Calculated properties

r2SCAN run on LaZrPt in #129 finished: Zr quadrupolar coupling constant CQ (absolute value) = 23.5 MHz, highest nuclear quadrupole resonance frequency of zirconium = 7.05 MHz
r2SCAN run on LiThAlSi₂ in #119 finished: EFG Vzz (Li) = -0.08 ×10²¹ V/m², quadrupole asymmetry parameter for lithium = 0.00, Li quadrupolar coupling constant CQ (absolute value) = 0.073 MHz, highest nuclear quadrupole resonance frequency of lithium = 0.037 MHz, EFG Vzz (Th) = 22.5 ×10²¹ V/m², quadrupole asymmetry parameter for thorium = 0.00
r2SCAN run on MoNi₂Pt₅ in #55 finished: nearest-neighbour Ni–Pt distance = 2.63 Å, nearest-neighbour Mo–Pt distance = 2.65 Å, first-neighbor distance r(Pt–Pt) = 2.70 Å
r2SCAN run on MoCrP₂ in #194 finished: largest on-site spin moment (sphere-integrated) = 2.51 μB, total energy of the lowest non-AM ordering minus that of the lowest AM ordering = -207 meV per magnetic atom
r2SCAN+U run on MgCoRuO₆ in #163 finished: 3d orbital population per Co atom (occupied states) = 7.1, centroid of the occupied Co 3d PDOS (EF = 0) = -2.63 eV, 4d orbital population per Ru atom (occupied states) = 5.3, centroid of the occupied Ru 4d PDOS (EF = 0) = -5.21 eV, 2p orbital population per O atom (occupied states) = 4.8, centroid of the occupied O 2p PDOS (EF = 0) = -3.42 eV
r2SCAN+rVV10 run on LiPb₂InI₆ in #146 finished: hull distance = 55 meV per atom, atomization energy per atom = 2.68 eV atom⁻¹, density ρ = 5.33 g/cm^3, E_form (SOC) = -0.704 eV atom⁻¹
r2SCAN+rVV10 run on C₃₀H₂₂Co₂N₄O₁₀ in #2 finished: electron effective mass along an axis tilted 2 degrees from [101] = 0.80 mₑ, electron effective mass along an axis tilted 11 degrees from [101̄] = 4.8 mₑ, electron effective mass perpendicular to the ac plane = 45 mₑ
r2SCAN+rVV10 run on PtGeTe₄ in #12 finished: interband part of Im ε(ω) at a photon energy of 0.5 eV = 39, interband part of Im ε(ω) at a photon energy of 0.75 eV = 58, interband part of Im ε(ω) at a photon energy of 1 eV = 54, interband part of Im ε(ω) at a photon energy of 1.25 eV = 50, interband part of Im ε(ω) at a photon energy of 1.5 eV = 38, interband part of Im ε(ω) at a photon energy of 2 eV = 28
r2SCAN run on BaPdAl₃ in #63 finished: interband part of Im ε(ω) at a photon energy of 0.5 eV = 69, interband part of Im ε(ω) at a photon energy of 0.75 eV = 58, interband part of Im ε(ω) at a photon energy of 1 eV = 41, interband part of Im ε(ω) at a photon energy of 1.25 eV = 29, interband part of Im ε(ω) at a photon energy of 1.5 eV = 23, interband part of Im ε(ω) at a photon energy of 2 eV = 14
r2SCAN+rVV10 run on Ca2La2Sb2N in I4/mmm (remark: metallic, and in good metals electrons carry most of the heat) finished: bulk/shear modulus ratio = 1.68, longitudinal elastic wave velocity (vl) = 4.61 km s⁻¹, transverse sound velocity = 2.66 km s⁻¹, mean sound velocity vm = 2.95 km s⁻¹, Debye characteristic temperature = 293 K, minimum phonon thermal conductivity = 0.62 W/m·K
HSE06 run on C15H11NO3S in P-1 finished: calculated band gap = 3.05 eV
r2SCAN run on CaZn11Ge in C2/m finished: abs. cross section per particle volume (small sphere in water, 400–700 nm) = 7.9 μm²/μm³, abs. cross section per particle volume (small sphere in water, 700–1350 nm) = 2.2 μm²/μm³
r2SCAN+rVV10 run on SbTeI in #12 finished: valence-band separation Ev1 − Ev2 = 0.21 eV
r2SCAN run on ScMg₃Zr₃ in #176 finished: Mg quadrupolar coupling constant CQ (absolute value) = 2.96 MHz, highest nuclear quadrupole resonance frequency of magnesium = 0.885 MHz, EFG Vzz (Zr) = 4.67 ×10²¹ V/m², quadrupole asymmetry parameter for zirconium = 1, Zr quadrupolar coupling constant CQ (absolute value) = 19.9 MHz, highest nuclear quadrupole resonance frequency of zirconium = 5.25 MHz
r2SCAN run on LaIrPtGa5 in Imm2 finished: spectral extent of optical hyperbolicity = 0.00 eV, average interband contribution to Im(ε) in the 800–2500 nm range = 33
r2SCAN+rVV10 shifted to the HSE06 gap run on K₃Y₂PuSe₆ in #12 finished: refractive index (589 nm, nearly ⊥ ab plane) = 2.12, n (λ = 589 nm, E at 3° to a) = 2.28, refractive index n along [010] at λ = 589 nm = 2.28
r2SCAN+rVV10 run on Rb₃Sc₂USe₆ in #12 finished: average volume per atom = 28.8 Å³/atom
r2SCAN run on TlMnAuS₂ in #67 finished: nearest-neighbour Au–S distance = 2.33 Å, nearest-neighbour Mn–S distance = 2.41 Å, nearest-neighbour Tl–S distance = 3.31 Å
r2SCAN run on CaCu₂Al₃ in #63 finished: C44 = 67.2 GPa, C55 = 60.7 GPa, C66 = 50.9 GPa
r2SCAN+rVV10 run on Cs₂Ag₂SnTe₄ in #42 finished: E_f = -0.63 eV atom⁻¹
r2SCAN run on HfTiMnRu in #216 finished: net magnetic moment μ = 0.17 μB per atom
r2SCAN run on Co13Rh3 in P-6m2 finished: first-neighbor distance r(Co–Co) = 2.43 Å, nearest-neighbour Co–Rh distance = 2.54 Å
r2SCAN run on cubic Laves phase EuAl₂ (remark: metallic, and in good metals electrons carry most of the heat) finished: bulk/shear modulus ratio = 1.26, longitudinal elastic wave velocity (vl) = 4.87 km s⁻¹, transverse sound velocity = 3.03 km s⁻¹, mean sound velocity vm = 3.34 km s⁻¹, Debye characteristic temperature = 356 K, minimum phonon thermal conductivity = 0.78 W/m·K
r2SCAN run on LaNiPO in #129 finished: DOS at the Fermi level = 0.33 per eV per atom
r2SCAN+rVV10 run on β-ReCl₄ in #13 finished: E_f = -0.90 eV atom⁻¹
r2SCAN run on Ra3CdTa2O9 in P-3m1 finished: EFG Vzz (Cd) = -2.05 ×10²¹ V/m², quadrupole asymmetry parameter for cadmium = 0.00, EFG Vzz (Ta) = 4.20 ×10²¹ V/m², quadrupole asymmetry parameter for tantalum = 0.00, Ta quadrupolar coupling constant CQ (absolute value) = 322 MHz, highest nuclear quadrupole resonance frequency of tantalum = 68.9 MHz
r2SCAN+U shifted to the HSE06 gap run on Na₂CuFeO₄ in #10 finished: refractive index (589 nm, nearly ⊥ ab plane) = 2.20, refractive index n along [010] at λ = 589 nm = 2.64, n (λ = 589 nm, E at 3° to a) = 2.76
r2SCAN run on K₂TcF₆ in #136 finished: density-of-states mass of conduction electrons = 35 mₑ, effective density of states at the conduction band edge at 300 K = 5.2e+21 per cm³, energy difference from the first conduction band to the next with the same spin = 0.00 eV, opposite-spin CB edge relative to the overall CB minimum = 1.34 eV, hole effective mass = 48 mₑ, hole DOS effective mass = 21 mₑ
r2SCAN run on CrTi₄Se₈ in #166 finished: average volume per atom = 21.9 Å³/atom
r2SCAN+U+rVV10 run on FrVI₃ in #194 finished: average vanadium spin moment with its induced spin polarisation included = 3 μB
r2SCAN+rVV10 run on CaAlC in #166 finished: Ca 3d projected DOS at the Fermi level (states/eV per Ca atom) = 0.47, Al 3p projected DOS at the Fermi level (states/eV per Al atom) = 0.083, C 2p projected DOS at the Fermi level (states/eV per C atom) = 0.033
r2SCAN shifted to the HSE06 gap run on BaCa2(CO3)2F2 in Cmcm finished: E_onset (direct absorption, α = 1/μm) = 7.30 eV, calculated excess of the optical onset over the energy gap = 0.52 eV, E_onset (direct absorption, α = 10/μm) = 8.45 eV, direct optical absorption coefficient α at λ = 589 nm = 0.00 per μm, ideal PCE at 0.5 μm absorber thickness (direct transitions only) = 0.0 %